Simulation summary

| Crystal | Case | Functional | Remark | Isotropic part of the nitrogen-14 hyperfine tensor [MHz] | ¹⁴N anisotropic hyperfine constant b (A∥ = a + 2b) [MHz] |
|---|---|---|---|---|---|
| β-Si₃N₄ | Al replacing Si next to a N vacancy, charge -1, spin 1/2, on the N site with 3 Si at a mean 1.73 Å, about Cs symmetry, nucleus: N with 3 Si at 1.73 to 1.76 Å, 3.6 Å from the atom with the most spin, mean of 2 alike | r2SCAN on HSE06 geometries | in a test radical the isotropic part was over 25% off the all-electron value | 9.05 | 0.77 |